HgMg6Te7 in I-4m2 by MACE-MPA-0 (machine-learned potential) -> E<sub>form</sub> -0.8 eV/atom
Fe<sub>4</sub>Cd<sub>3</sub>Ge in P4/mmm by DFT-r2SCAN (remark: doubtful: it relaxed to a cell whose proportions differ from the given one's by over 8%) -> E<sub>form</sub> 0.3 eV/atom
Rb<sub>2</sub>MoBr<sub>5</sub>I in I4mm by DFT (LDA) (remark: doubtful: it includes the strain energy of another functional's geometry) -> E<sub>form</sub> -1.6 eV/atom
C6H2F4 in P21/c by DFT (LDA) -> E<sub>form</sub> -0.7 eV/atom
MgAgGaSe<sub>3</sub> in Cm by rSCAN (remark: doubtful: it includes the strain energy of another functional's geometry) -> E<sub>form</sub> -0.8 eV/atom
HfZr<sub>2</sub>NiSi<sub>4</sub> in Pm by DFT-r2SCAN -> E<sub>form</sub> -0.6 eV/atom
AgCuAl in Imma by PET-OMAD-S (machine-learned potential) -> E<sub>form</sub> -0.1 eV/atom
V<sub>3</sub>PdCu in I4mm by DFT (LDA) (remark: doubtful: it includes the strain energy of another functional's geometry) -> E<sub>form</sub> -0.1 eV/atom
KPtH<sub>3</sub> in P6<sub>3</sub>/mmc by rVV10 -> E<sub>form</sub> -0.2 eV/atom
Cd<sub>8</sub>GaSi in P1 by DFT-PBEsol -> E<sub>form</sub> 0.1 eV/atom
Co<sub>2</sub>PdNi<sub>2</sub> in C2/m by optPBE-vdW (remark: doubtful: it includes the strain energy of another functional's geometry) -> E<sub>form</sub> 0.1 eV/atom
V<sub>5</sub>W<sub>3</sub>Pd<sub>4</sub> in I4mm, I4mm order with 67% unlike pairs by r2SCAN+SOC (remark: doubtful: it includes the strain energy of another functional's geometry) -> E<sub>form</sub> -0.1 eV/atom